Calculated properties

At the SevenNet-l3i5 (machine-learned potential) level, LaGe2TaO6 in No. 123 shows a minimum optical phonon frequency ω_min at the Γ point (imaginary modes negative) of -242.4 cm-1.

According to DFT (r2SCAN), a sheet of GeBi2Te4 (+2% biaxial strain in its plane) has a minimum optical phonon frequency ω_min at the Γ point (imaginary modes negative) of -42.28 cm-1.

At the MACE-MPA-0 (machine-learned potential) level, B2NP in No. 156 (ε_[1-100] = -1%, uniaxial) shows a minimum optical phonon frequency ω_min at the Γ point (imaginary modes negative) of 269.7 cm-1.

At the DFT (LDA) level, YIr2Si2 in No. 139 (external pressure of 9 GPa) shows a minimum optical phonon frequency ω_min at the Γ point (imaginary modes negative) of 120.4 cm-1.

At the MACE-MPA-0 (machine-learned potential) level, BaPbZr2O6 in No. 25 shows a minimum optical phonon frequency ω_min at the Γ point (imaginary modes negative) of 41.11 cm-1.

According to SevenNet-0 (machine-learned potential), CdBe3S2Te2 in No. 35 has a minimum optical phonon frequency ω_min at the Γ point (imaginary modes negative) of 59.11 cm-1.

At the PET-MAD-S 1.6 (machine-learned potential) level, LuYOsCu in No. 216 shows a minimum optical phonon frequency ω_min at the Γ point (imaginary modes negative) of 100.8 cm-1.

At the SevenNet-l3i5 (machine-learned potential) level, LuYNi4Si4 in No. 12 shows a minimum optical phonon frequency ω_min at the Γ point (imaginary modes negative) of 96.34 cm-1.

At the MACE-MPA-0 (machine-learned potential) level, ZrHfGe2S8 in Immm shows a minimum optical phonon frequency ω_min at the Γ point (imaginary modes negative) of 31.52 cm-1.

According to DFT-PBE, Zn3SSeTe in No. 156 has a minimum optical phonon frequency ω_min at the Γ point (imaginary modes negative) of 38.73 cm-1.

At the DFT-PBE level, LiAgClBr in No. 123 (+1.2% biaxial strain parallel to (100)) shows a minimum optical phonon frequency ω_min at the Γ point (imaginary modes negative) of -152.0 cm-1.

According to PET-OMat-S (machine-learned potential), ordered Si0.5Ge2.5Sb4 in No. 6 has a minimum optical phonon frequency ω_min at the Γ point (imaginary modes negative) of -52.15 cm-1.

At the PBE+D4 level, InSb (under biaxial strain of +2% in the (111) plane, other dimensions fixed) shows a minimum optical phonon frequency ω_min at the Γ point (imaginary modes negative) of 166.3 cm-1.

According to DFT-PBEsol, Zr2CN in No. 123 (keeping the Ti2CN lattice) has a minimum optical phonon frequency ω_min at the Γ point (imaginary modes negative) of 265.4 cm-1.

According to MACE-MPA-0 (machine-learned potential), PbSrTi2O6 in Fm-3m has a minimum optical phonon frequency ω_min at the Γ point (imaginary modes negative) of -151.4 cm-1.

According to PET-OMat-S (machine-learned potential), Si3NbC4 in No. 65 has a minimum optical phonon frequency ω_min at the Γ point (imaginary modes negative) of -104.8 cm-1.